Computed values

BaSr, (010) film, about 13 Å thick ({110} on the underlying cubic axes), with La for the outermost Ba by DFT-PBEsol => mean distance to the nearest neighbour 3.867 Å, height between the outermost atoms 10.03 Å, distance from a replaced site to the nearest atom of the rest of the film 3.736 Å
wurtzite cadmium telluride (P63mc, no. 186), neutral H in an interstitial position (H_i), cell size N_atoms = 36 by DFT-PBEsol => largest shift of a host atom 0.606 Å
ordered Sc0.5In0.5N(10-10) surface (R-3m, no. 166), t_film = 5.6 Å by DFT-PBEsol => surface energy 2.58 J/m²
antifluorite sodium selenide(110) surface, t_film = 14.5 Å by DFT-PBEsol (remark: doubtful: it includes the strain energy of another functional's geometry) => surface energy 0.37 J/m²
ordered Mg2Sn0.5Si0.5O4 (F-43m, no. 216) by DFT-PBE => volume 10.9 Å³ per atom
LaH2F (P6/mmm, no. 191), neutral La monovacancy (V_La), cell size N_atoms = 32 by DFT-PBEsol => mean outward shift of the defect site's first shell of neighbours 0.061 Å, largest shift of a host atom 0.170 Å
hexagonal close-packed osmium, neutral N in an interstitial position (N_i), referenced to the elemental phases, 36 atoms per supercell, biaxial ε_∥ = +1.5% in (0001) by DFT-PBE (remark: doubtful: it includes the strain energy of another functional's geometry) => formation energy 3.68 eV
BiTaO4 (Pmn21) by DFT-PBEsol => formation energy -2.12 eV per atom
rhombohedral BaTiO3 (R3m), N substituting for O, 1 in 21 by DFT-PBEsol => calculated gap between filled and empty levels 0.381 eV
TiGeSi (Fdd2), (110) surface, 6.4 Å film by DFT-r2SCAN => work function 4.29 eV
PtS2, sheet by HSE03 => electron affinity 4.39 eV
TaNbO5 (Cm, no. 8) by DFT-HSE06 => calculated band gap 3.44 eV
ordered Zr0.5Ti0.5N (R-3m, no. 166), vanadium-on-Ti substitution, 14.3% V doping by optB88-vdW => density of states within about 0.4 eV of the Fermi level 0.425 states/eV per atom
TaMoS3Se (P3m1, no. 156), In-on-Ta substitution (In_Ta), 1-in-4 replacement by r2SCAN+D3(BJ) => density of states within about 0.4 eV of the Fermi level 0.170 states/eV per atom
MgPb4SnSe5S (Pm) by DFT (LDA) => energy of mixing from MgPb4SnS6 and MgPb4SnSe6 in the P2/m structure 4.387 meV/atom
ordered Sn0.5Si0.5C (P3m1, no. 156) by DFT-PBE => lattice constant a 3.348 Å, lattice constant c 11.02 Å